Bi2FeAlO6 (P4/mmm)
functional: GGA-PBE
electronic DOS in a window of about ±0.2 eV centered on the Fermi energy: 0.329 states/eV per atom
spin polarization ratio near the Fermi energy: -58.21 %
maximum atom-resolved spin moment: 2.158 Bohr magnetons

In2GaAlAs4 (Cm)
functional: r²SCAN
remark: doubtful
static ε_r: 13.6

Pd5NiGe3 (Amm2), -0.8% biaxial strain in the (001) plane
functional: r²SCAN
calculated E_g: 0.00 eV

CsAlBrF2 (Imm2)
functional: PET-MAD-S 1.6 (machine-learned potential)
remark: without LO-TO splitting
maximum zone-center phonon frequency (no LO-TO splitting): 756 cm^-1